r2SCAN+rVV10 gives a neutral O interstitial in BaSr2Ti3O9 (P4/mmm) (30-atom cell, from the pure elements) (remark: doubtful: it includes the strain energy of another functional's geometry) a ΔEf of 4.66 eV. PET-MAD-S 1.6 (machine-learned potential) gives the neutral zirconium self-interstitial in α-Zr (pure-element reservoirs, 36-atom supercell) a ΔEf of 3.92 eV. DFT-r2SCAN gives a neutral lanthanum vacancy in LaB6 (Pm-3m) (B-rich limit, 28-atom supercell) a ΔEf of -0.04 eV. DFT-PBEsol gives a neutral zinc vacancy in ZnAg3 (Pm-3m) (Ag-rich limit, 32-atom supercell) a ΔEf of 0.85 eV. DFT (LDA) gives a neutral Al-on-P antisite in AlPS4 (I-4) (30-atom cell, from the pure elements) (remark: doubtful: it includes the strain energy of another functional's geometry) a ΔEf of 0.57 eV. r2SCAN+D3(BJ)-ATM gives the neutral oxygen self-interstitial in Ga2InAlO6 (R3) (pure-element reservoirs, 40-atom supercell) a ΔEf of 2.47 eV. PET-MAD-S 1.6 (machine-learned potential) predicts that neutral gold on the lead site in PbAu2P2 (Cmcm) (pure-element reservoirs, 30-atom supercell) has a ΔEf of 0.38 eV. AM05 predicts that the neutral niobium self-interstitial in NbP (I41md) (P-rich limit, 36-atom supercell) (remark: doubtful: it includes the strain energy of another functional's geometry) has a ΔEf of 6.47 eV. DFT-PBEsol gives neutral gold on the thorium site in Au2Th (P6/mmm) (Th-rich limit, 36-atom supercell) (remark: doubtful) a ΔEf of 4.02 eV. PET-OMat-S (machine-learned potential) gives a neutral aluminum vacancy in alpha-Al3Y (Al-rich limit, 24-atom supercell) a ΔEf of 1.34 eV. DFT-PBEsol predicts that a neutral oxygen vacancy (3-fold site) in AlInO3 (P63/mmc) (pure-element reservoirs, 30-atom supercell) has a ΔEf of 6.29 eV. PET-OMat-S (machine-learned potential) gives a neutral Sn vacancy (site 1 of 6) in SiSn (P1) (24-atom cell, Si-rich) a ΔEf of 1.61 eV. DFT-PBEsol gives a neutral silicon vacancy (site 1 of 5) in ordered Ge0.5Si2.5N4 (Pm) (pure-element reservoirs, 28-atom supercell) a ΔEf of 11.86 eV. DFT-PBEsol gives a neutral boron vacancy (site 1 of 3) in ω-WB2 (B-rich limit, 48-atom supercell) a ΔEf of 2.67 eV. DFT-PBEsol predicts that neutral germanium on the zirconium site (site 2 of 2) in Zr2GeSiO8 (I-4) (pure-element reservoirs, 24-atom supercell) (remark: doubtful: it includes the strain energy of another functional's geometry) has a ΔEf of 8.32 eV. DFT-PBE gives a neutral molybdenum vacancy in rutile MoO2 (P42/mnm) (O-rich limit, 24-atom supercell) (remark: doubtful) a ΔEf of -4.78 eV.